| Formula | Case | Method | Remark | ⁵⁵Mn isotropic hyperfine coupling constant [MHz] | Axial hyperfine constant b(⁵⁵Mn) (A∥ = A_iso + 2b) [MHz] |
|---|---|---|---|---|---|
| GaN | As(N)–Mn(Ga), charge +2, spin 1, about C3v symmetry, nucleus: Mn with 3 N at 1.80 to 1.81 Å and 1 As at 2.23 Å, part of the defect and with the most spin | PBEsol on HSE06 geometries | transition-metal guests' couplings missed their lab check; the orbital term is left out, and may be large | -67.8 | 41.7 |